rhombohedral ZnPbTe2 (R3m, no. 160) / GGA-PBE / formation energy per atom -0.26 eV per atom
monoclinic SnHfO4 (Cm, no. 8) / r²SCAN / formation energy per atom -2.72 eV per atom